Q: What does binary-encounter-Bethe (BEB) theory on G0W0 levels//ωB97X-D3(BJ) give for gaseous GaCl2(hmds) (name: (bis(trimethylsilyl)amido)dichlorogallium) (remark: this method missed its lab check)?
A: The total electron ionization (EI) cross-section maximum is 36.8 Å².

Task: estimate the rev-vdW-DF2 result for SiH$_2$Cl$_2$* on Si-terminated C54-TiSi$_2$(111) with 4.4 preadsorbed CH$_3$CH(CH$_3$)O* per nm² (1.36 nm² surface supercell) (remark: the search may have missed a lower arrangement of the layer; a rough estimate, and no saddle).
Answer: energy required to push the molecule through the adsorbed layer, relative to the gas 1.20 eV

Q: What does HISS give for Ga on Al's site near the interface of Al2O3 on GaN(0001) (3.1 Å into the amorphous Al2O3 from interface 2, the N face, (000-1), of GaN against Al2O3, at a site bonded to 4 O) (remark: one site in one model; shallow levels aren't counted)?
A: The charge state stable throughout the band gap of GaN is 0.00 e.

Task: estimate the RPBE//rev-vdW-DF2 result for CpRu(CO)2Et* → CpRu(CO)2(C2H4)* + H* on Ru(0001) with 7.5 NH per nm² preadsorbed (1.59 nm² surface supercell) (remark: the layer has a lower arrangement that the search missed; the reactant is unbound in this method, so this means little).
Answer: energy barrier for the surface reaction from the adsorbed initial state 1.49 eV

Q: What does PBEsol ΔSCF on r²SCAN+rVV10 geometries give for a surface Al atom (bonded to 3 O, and to F of the adsorbate; 0.2 Å below the adsorbate-free surface's top heavy atom) beside reacted WF6 (split into F5W (on Al and O) and F (on Al)) on bare a-Al$_2$O$_3$ (at a coverage of 0.90/nm²) (remark: its lab check passed, but had no case like this; one small patch, and a learned potential made the glass; other products may be lower)?
A: The ΔBE(Al 2p3/2) vs. the substrate peak is 0.50 eV.

Q: What does PBEsol ΔSCF on r²SCAN+rVV10 geometries give for a surface Ti atom (bonded to 5 O, and to O of the adsorbate; 0.7 Å below the adsorbate-free surface's top heavy atom; one of 3 alike) beside the adsorbed product of the step Ti(OiPr)4 → Ti(OiPr)3* + OiPr* on clean anatase TiO$_2$(101) (at a coverage of 0.86/nm²) (remark: its lab check passed, but had no case like this; the product may have lower forms; less sure for a transition metal in a compound)?
A: The ΔBE(Ti 2p3/2) vs. the substrate peak is -0.08 eV.

Task: estimate the DD-PBE0 on HSE06 geometries result for La on the Hf site complexed with Mg on the Hf site in ordered Hf$_{0.5}$Zr$_{0.5}$O$_2$ (Pc) (polar orthorhombic phase, Hf and Zr in alternate (001) planes, charge 0, spin 1/2, about C1 symmetry, nucleus: La with 8 O at 2.20 to 2.98 Å, part of the defect, 4.46 Å from the atom with the most spin) (remark: a lower, rearranged state exists).
Answer: Voronoi spin population of the atom 0.000 electrons

Task: estimate the ωB97M-V/C-PCM//B3LYP-D4 result for the aqueous cleavage of the Si-H bond of SiH$_3$-H by HF with H$_3$O⁺ (1 M pre-complexed etchant, +3 explicit H2O, direct reaction, no adduct formed) (remark: this method missed its lab check; the change with temperature is unreliable).
Answer: log10 of the per-bond transition state theory rate in s⁻¹ at 80 °C with 1 M preformed etchant complex -4.6

Task: estimate the HSE06//r²SCAN+rVV10 result for 4H-SiC(11$\bar{2}$0) with 3.7 HCl nm⁻² adsorbed on the initially clean surface (surface unit cell of 1.07 nm²) (remark: r2SCAN+rVV10 missed its lab check on level shifts).
Answer: ΔE$_{vac}$ vs. the unmodified surface (referenced to the potential deep in the slab) 0.32 eV

Q: What does r²SCAN give for Ge migration by the interstitial mechanism in Ti2AlN (P63/mmc)?
A: The germanium Bader net charge in the minimum-energy state is -2.59 e, the Ge magnetic moment in the lowest-energy configuration is 0 Bohr magnetons, the relaxation volume in the lowest-energy state is 10.7 Å3, the minimum Ge-Al distance in the ground state is 2.32 Å and the minimum Ge-Ti distance in the ground state is 2.75 Å.

Task: estimate the RPBE//rev-vdW-DF2 result for the reaction Rh(EtCp)(cod)* + H* → Rh(cod)* + EtCpH* on Rh(111) precovered with 10.2 H per nm² (1.57 nm² cell, EtCpH: 1-ethylcyclopentadiene, cod: 1,5-cyclooctadiene) (remark: the barrier may be too high, as the path starts above the reactants' lowest state; the path may rise further; a lower path may have been missed; only an estimate, as no saddle converged).
Answer: transition-state energy relative to the separately adsorbed reactants 1.37 eV

Task: estimate the HSEsol result for La on the Zr site complexed with P on the Si site in tetragonal ZrSiO$_4$ (I4$_1$/amd) (global-minimum configuration found for each charge state) (remark: not checked against measurements).
Answer: defect relaxation volume for q = 0 15.0 Å3, slope of the defect formation energy versus biaxial strain in the (001) plane (tensile positive) for charge state 0 -345 meV/%, dE_f/dε for uniaxial stress ∥ [100] (ε > 0 in tension, q = 0, min. over orientations) -165 meV/% and strain sensitivity of the defect formation energy under [100] uniaxial tensile stress, signed maximum over orientations (q = 0) -162 meV/%

Task: estimate the r²SCAN + Kubo-Greenwood on PBEsol geometries result for randomly placed interstitial F atoms in CuAl2 (I4/mcm) (6.2 per 100 lattice sites, atoms at rest, averaged over directions) (remark: not checked against measurements).
Answer: ρ$_{res}$ 22.2 micro-ohm cm and residual electrical resistivity normalized by defect concentration 3.6 μΩ cm per % of sites

Q: What does DD-PBE0 on HSE06 geometries give for Zn on the Al site complexed with Zn on the Al site in AlN (charge -1, spin 1/2, about Cs symmetry, nucleus: N with 3 Al at 1.85 to 1.87 Å and 1 Zn at 2.04 Å, 3.12 Å from the atom with the most spin)?
A: The isotropic hyperfine parameter A$_{iso}$ of ¹⁴N is 8.07 MHz, the dipolar hyperfine coupling T of ¹⁴N (A∥ = A$_{iso}$ + 2T) is 6.32 MHz, the C$_Q$(¹⁴N) is 1.36 MHz and the Voronoi spin population of the atom is 0.121 electrons.

Q: What does rev-vdW-DF2 on r²SCAN+rVV10 geometries give for one H2 molecule in amorphous SnO2 (at one cell's bottleneck, in a ring of 4 Sn and 4 O atoms, centred 1.82 Å from the nearest atom of the undisturbed glass, closest contact H to O 1.87 Å) (remark: not checked against measurements; a learned potential made the glass; bonds of the glass change; for the intact gas, which may also react with the glass)?
A: The activation energy of permeability (peak of the lowest-barrier path across the glass, gas-phase reference) is 1.92 eV and the overall diffusion barrier along the optimal minimum-energy path (MEP) through the glass, referenced to the lowest-energy site is 1.61 eV.

Task: estimate the r²SCAN result for an extra Rh atom in organosilicate glass (SiCOH) with one methyl group to three Si (charge 0, mean over cells' lowest sites) (remark: the glass is a bond-switching model).
Answer: electrons lost by Rh according to Bader charge analysis -0.25 e and total magnetization 1 Bohr magnetons

Q: What does r²SCAN+rVV10 give for Zn and Hf co-doped wurtzite Al$_{0.75}$Sc$_{0.25}$N (2.08% and 2.08% of cation sites, respectively) (stress-free, one Al$_{34}$Sc$_{12}$HfZnN$_{48}$ SQS, homogeneous ferroelectric reversal along the path through the layered-hexagonal nonpolar reference)?
A: The anion switching displacement relative to the cations (mean) is 1.092 Å and the effective charge of an anion over its travel is -3.00 e.

Q: What does harmonic transition-state theory on RPBE//rev-vdW-DF2 give for the surface reaction HCHO_ads → CH$_2$_ads + O_ads on Ir(111) with 7.8 × 10¹⁴ cm⁻² of preadsorbed Cl (1.03 nm² surface supercell) (remark: the layer rearranges into a higher form than its reference, and a lower one may exist; the barrier may be too high, as the path starts above the reactants' lowest state; the search may have missed a lower arrangement of the layer; a lower path, on which other bonds change too, may exist)?
A: The log10 of the backward rate constant in site⁻¹ s⁻¹ at 300 °C and unit coverages is 0.5.

Task: estimate the PBE0-D3(BJ) on r²SCAN+rVV10 geometries result for the reaction Si-O + HCl → Si-Cl + H-O of one molecule with one Si-O bond in non-crystalline Zn$_2$SiO$_4$ (at one typical 1.63 Å bond of the attacked SiO4 unit, leaving O shared by 1 Si and 2 Zn, its other bonds at 122° and 129° to this one) (remark: a learned potential made the glass; the molecule falls apart with no barrier).
Answer: calculated E$_g$(Γ) of the product cell 4.84 eV

Q: What does PBEsol give for the band of the symmetric Si-O stretch of O bonded to two Si (mixed with the symmetric Si-C stretch of CH3 bonded to Si; motion of the slab's own bonds; one mode per cell) at the reacting site after the step O-H* + SiMe2(NMe2)2 → O-SiMe2(NMe2)* + HNMe2 on α-cristobalite SiO2(101) with 4.9 single silanols per nm² (1.6 nm² cell) (remark: not checked against measurements; the product may have lower forms; less sure, as it couples to atoms that were held)?
A: The infrared intensity per cell for polarization perpendicular to the surface is 1.5 km/mol.

Task: estimate the LDA result for perovskite PbTiO$_3$ with 6 Ti replaced by Zr in a supercell of 8 formula units (monoclinic Cc, single special quasirandom structure at zero stress, pseudocubic axes a ≤ b ≤ c) (remark: the same calculation in r2SCAN+rVV10 missed its lab check; the cell is polar, so this may be a frozen ferroelectric's response).
Answer: soft-mode frequency along the a axis 76 cm⁻¹, frequency of the b-polarised soft phonon 76 cm⁻¹, ω$_{soft}$ (E ∥ c) 90 cm⁻¹, fractional soft-mode contribution to ε$_{ion}$ along a 0.29, soft-mode fraction of the ionic dielectric constant along b 0.29 and fraction of the c-axis ionic permittivity due to the soft mode 0.16

Task: estimate the optB86b-vdW on r²SCAN geometries result for Be hopping between interstitial positions in hexagonal Hf (P6$_3$/mmc) (remark: the same calculation in r2SCAN missed its lab check).
Answer: maximum saddle-point energy along the path, referenced to the guest atom on a substitutional site 1.80 eV

Task: estimate the PBE0-D3(BJ)/SMD//B3LYP-D4 with no outer waters and a literature proton hydration energy result for aqueous-phase dissociation according to [Hg(C$_2$HO$_4$)(H$_2$O)$_5$]⁺ ⇄ H⁺ + [Hg(C$_2$O$_4$)(H$_2$O)$_3$] + 2 H$_2$O (ligand, in any protonation state: oxalate) (remark: the same calculation in ωB97M-V/SMD missed its lab check; the method's mean absolute error on like measurements is 4.1 log units).
Answer: negative base-10 logarithm of the acid dissociation constant at 25 °C -0.3

Q: What does rev-vdW-DF2 give for the reaction Sc(Me-amd)Cp2* + H* → ScCp2* + HMe-amd* on Sc/Si-terminated ScSi(010) (axes c < a < b) (HMe-amd: N,N'-dimethylacetamidine, Me-amd: N,N'-dimethylacetamidinate) (remark: this method puts whole depositions too far uphill; an adsorbate's ring lies on the surface, and has nearly left its metal)?
A: The reaction energy at infinite separation of the adsorbed species is 1.09 eV.